DFT results

Calculations on beta-Ge2Mo (space group I4/mmm) with PBEsol+DMFT yield a largest long-lived d-shell local moment in the paramagnetic state of 0.000 μ_B, an instantaneous d-shell moment (maximum over sites) of 1.711 μ_B and a quasiparticle mass enhancement factor m*/mb of 1.067.